We ran r²SCAN+U on manganese chromate (MnCrO4) in P21/c, monoclinic and found that its ρ is 5.05 g/cm3 and its energy relative to competing phases is 15 meV/atom.

When ScCsCl3 in P63/mmc, hexagonal is calculated with DFT (PBE), the ρ is 3.09 g/cm3, the energy relative to competing phases is 19 meV/atom and the E_coh is 3.85 eV per atom.

When MgP2 in P21/c, monoclinic is calculated with r2SCAN meta-GGA, the ρ is 2.11 g/cm3, the energy relative to competing phases is 95 meV/atom and the E_coh is 3.27 eV per atom.

When PtRe3Hf9Si in P63/mmc, hexagonal is calculated with DFT-LDA, the ρ is 15.31 g/cm3 and the DOS at EF is 0.52 per eV per atom.